* Ta2O5 (Cmmm), neutral O vacancy (site 1 of 3), under -1% of biaxial strain in the (001) plane, 28-atom cell: r²SCAN (remark: doubtful: the moment doesn't fit the electron count, so bands are partly filled on this k-mesh) net spin moment of the cell 1.213 μB, largest spin moment on one atom 0.263 μB
* ThCr2Si2-type KNi2Se2 (I4/mmm, No. 139), point defect V_Ni⁰, supercell size: 25 atoms: GGA-PBE mean outward shift of the defect site's first shell of neighbours 0.019 Å, largest shift of a host atom 0.053 Å
* Mg3STe2 (P3m1, No. 156), (11-20) face, 4.4 Å thick layer: PBE+D4 (remark: doubtful: it includes the strain energy of another functional's geometry) surface energy 0.4 J/m2
* Li2InFeO4 (F222, No. 22), point defect Ti_Fe, 1 in every 4 substituted: GGA-PBE lattice constant a 6.010 Å, lattice constant b 6.008 Å, lattice constant c 9.251 Å, mean distance from the doped site to its 6 nearest neighbours 2.016 Å, change in volume per atom 0.800 %
* ordered Ta0.5Nb0.5Co2 (F-43m, No. 216), point defect V_Co⁰, 24 atoms per supercell, pure elements as reference: SevenNet-l3i5 (machine-learned potential) formation energy 1.6 eV
* PdIr3Si8 (Cmmm, No. 65): MACE-MPA-0 (machine-learned potential) volume 16 Å³/atom
* zinc-blende FeN (F-43m, No. 216), (110) face, 7.5 Å thick layer: GGA-PBE work function 5.1 eV
* Sb2S3 (R-3m), sheet, 2 layers: PBE+D3(BJ) ionization potential 5.6 eV
* ordered Hf0.25Ti0.75 (P4/mmm, No. 123), (110) face, 8.5 Å thick layer: LDA density of states within about 0.2 eV of the Fermi level 1.607 states/eV per atom
* IrPtGeSi (Pmn21): vdW-DF2 density of states within about 0.2 eV of the Fermi level 0.150 states/eV per atom
* ordered Mg0.6Zn0.4O (Immm, No. 71), (010) face, 6.4 Å thick layer: MACE-MPA-0 (machine-learned potential) surface energy 0.8 J/m2
* VW2N3 (Amm2, No. 38), point defect Vac_N⁰ (next to 6 W), 30 atoms per supercell, pure elements as reference: GGA-PBE formation energy 0.0 eV
* AsSbSe2Te (R3m, No. 160), free-standing 2D crystal, 3L: PET-OMat-S+D3(BJ) (machine-learned potential) cleavage energy 0.4 J/m2
* ordered Sn0.25Si0.75 (P1, No. 1): MACE-MPA-0 (machine-learned potential) (remark: doubtful) volume 21 Å³/atom
* rutile SnO2 (P42/mnm, No. 136), (001) face, 9.7 Å thick layer: GGA-PBE electron affinity 6.0 eV [expt.: SnO2 (P42/mnm): electron affinity = 4.9 eV]
* Hf2Sn2Te3SSe4 (P1): GGA-PBE hole mass (harmonic mean over directions) 0.849 m_e, energy of mixing from HfSnS2Se2 and HfSnTe2Se2 in the C2 structure 2.036 meV/atom
* GaAlNP (P3m1), (11-20) surface, 5.3 Å film: PET-OMat-S (machine-learned potential) surface energy 0.6 J/m2
* CeOS (P3m1, No. 156): HSEsol calculated band gap 0.9 eV
* Ni8GeSi7 (Cm), Ag substituting for Ni (site 4 of 6), 6.25% Ag: GGA-PBEsol density of states within about 0.4 eV of the Fermi level 0.296 states/eV per atom
* TiSiO4 (Cmmm, No. 65), (100) face, 12.6 Å thick layer: HSE calculated band gap 2.9 eV
* cubic Laves phase CaAl2, point defect O_i⁰, supercell size: 24 atoms, chemical potential limit: Al-rich: GGA-PBE (remark: doubtful: it includes the strain energy of another functional's geometry) formation energy -3.5 eV
* ZnAg3 (P63/mmc, No. 194), (0001) face, 11.6 Å thick layer: MACE-MPA-0 (machine-learned potential) surface energy 0.7 J/m2
* GeSnO4 (P21): GGA-PBE (remark: doubtful) lattice constant a 5.231 Å, lattice constant b 4.926 Å
* Na2NiGaF7 (Imma): HSE (remark: not the ground state) calculated band gap 5.7 eV